Computed values

Compound & Space group & System & Functional & Remark & Result & measured \\
\hline
Cd$_2$HfZrN$_4$ & P2/m & on the lattice of Mg2HfZrN4 & GGA-PBEsol & doubtful & hole mass (harmonic mean over directions) 0.578 m_e & - \\
CaZrSeO$_6$ & P312 & +1.6% biaxial strain in the (11-20) plane, other dimensions held & HSE06 & doubtful & hole mass (harmonic mean over directions) 5.274 m_e & - \\
Hf$_3$ZrO$_8$ & Cmmm & - & HSE06 & doubtful & hole mass (harmonic mean over directions) 0.754 m_e & - \\
KO & Cmce & +1.5% uniaxial strain along [100], other dimensions held & LDA & - & hole mass (harmonic mean over directions) 3.485 m_e; energy relative to the unstrained cell 1.018 meV/atom; uniaxial stress, positive in tension 1.250 GPa & - \\
HfO2 & Pbcn & +1.5% uniaxial strain along [001] & LDA & - & hole mass (harmonic mean over directions) 3.392 m_e & - \\
CBrN & Imm2 & - & r2SCAN+D4 & - & hole mass (harmonic mean over directions) 1.512 m_e & - \\
Zn$_6$SSe$_2$Te$_3$ & Pm & - & WC & - & hole mass (harmonic mean over directions) 0.208 m_e & - \\
C10H14MgN4O8 & P-1 & at 1 GPa & r2SCAN+rVV10 & doubtful & hole mass (harmonic mean over directions) 9.171 m_e & - \\
SrH$_4$O$_2$Br$_2$ & C2/m & - & GGA-PBEsol & doubtful & hole mass (harmonic mean over directions) 1.902 m_e & - \\
C$_{26}$H$_{16}$O$_2$ & P2$_1$/c & +1% biaxial strain in the (010) plane & rVV10 & - & hole mass (harmonic mean over directions) 1.849 m_e; energy relative to the unstrained cell 0.001 meV/atom; mean in-plane stress, positive in tension 0.200 GPa & - \\
MgGeO$_3$ ilmenite & - & +1% uniaxial strain along [0001], other dimensions held & GGA-PBEsol & - & hole mass (harmonic mean over directions) 1.839 m_e; energy relative to the unstrained cell 0.715 meV/atom; uniaxial stress, positive in tension 2.861 GPa & - \\
TiSnPtS6 & P-31c & - & GLLB-SC & - & hole mass (harmonic mean over directions) 1.125 m_e & - \\
wurtzite ZnTe & - & -0.8% biaxial strain in the (10-10) plane & LDA & - & hole mass (harmonic mean over directions) 0.203 m_e & unstrained ZnTe (phase not stated): hole mass = 0.6 m_e (weighted average) \\
Hf$_2$SnSiO$_8$ & Imm2 & - & r²SCAN & - & hole mass (harmonic mean over directions) 1.694 m_e & - \\
Cu$_6$TaVTe$_8$ & P$\bar{4}$m2 & +3% biaxial strain in the (110) plane, other dimensions held & GGA-PBEsol & - & hole mass (harmonic mean over directions) 0.409 m_e; energy relative to the unstrained cell 10.66 meV/atom; mean in-plane stress, positive in tension 2.210 GPa & - \\
Bi$_6$O$_8$Se & R$\bar{3}$ & - & HLE16 & doubtful & hole mass (harmonic mean over directions) 2.171 m_e & - \\
R-Nb$_2$O$_5$ & C2/m & - & r²SCAN & - & hole mass (harmonic mean over directions) 1.929 m_e & - \\
chalcopyrite MgSiP$_2$ & I$\bar{4}$2d & -4.5% uniaxial strain along [110] & LAK & - & hole mass (harmonic mean over directions) 0.495 m_e & - \\
PbAl$_2$HfO$_6$ & Amm2 & - & vdW-DF-cx & doubtful & hole mass (harmonic mean over directions) 1.162 m_e & - \\
SnSiGeO$_6$ & P1 & - & WC & doubtful & hole mass (harmonic mean over directions) 3.735 m_e & - \\
C10H12O8 & P-1 & at 6 GPa & r2SCAN+D3(BJ) & - & hole mass (harmonic mean over directions) 3.116 m_e & - \\
HfSn2TiS8 & C2/m & - & r²SCAN & doubtful & hole mass (harmonic mean over directions) 0.405 m_e & - \\
C7H7IO4 & P-1 & - & r2SCAN+D4 & doubtful & hole mass (harmonic mean over directions) 2.324 m_e & - \\
NaNCO & R$\bar{3}$ & - & rev-vdW-DF2 & doubtful & hole mass (harmonic mean over directions) 7.914 m_e & - \\
La$_2$GeBr$_2$ & P$\bar{3}$m1 & +3.38% shear strain between [1-100] and [11-20] & HLE16 & doubtful & hole mass (harmonic mean over directions) 2.781 m_e & - \\
C$_4$S$_6$ & P2$_1$/c & -3% biaxial strain in the (010) plane, other dimensions held & TASK & - & hole mass (harmonic mean over directions) 2.196 m_e & - \\
Mg$_2$SnSiAs$_4$ & I$\bar{4}$ & -2% biaxial strain in the (100) plane & GLLB-SC & - & hole mass (harmonic mean over directions) 0.296 m_e & - \\
LuAgSe2 & P-421m & - & r²SCAN & - & hole mass (harmonic mean over directions) 0.531 m_e; shear modulus (Hill average) 30.89 GPa; Young's modulus (Hill average) 80.16 GPa; elastic constant C11 102.2 GPa; elastic constant C12 47.93 GPa & - \\
Pb$_2$MgZn$_3$S$_6$ & Pm & - & r²SCAN & - & hole mass (harmonic mean over directions) 0.650 m_e & - \\
C$_6$H$_4$BCl$_3$N$_2$Se & C2/m & at 1.5 GPa & r2SCAN+D3(BJ) & doubtful & hole mass (harmonic mean over directions) 2.015 m_e & - \\
CdZnPbSe$_4$ & I$\bar{4}$ & - & TPSS & - & hole mass (harmonic mean over directions) 0.184 m_e & - \\
RaMnTeO$_6$ & P312 & at 4 GPa & GGA-PBEsol & - & hole mass (harmonic mean over directions) 2.894 m_e; largest spin moment on one atom 2.657 μB; magnetocrystalline anisotropy (positive for an easy axis) -0.009 meV/atom; magnetocrystalline anisotropy per volume (positive for an easy axis) -0.100 MJ/m³; orbital moment of the most magnetic element -0.025 μB & - \\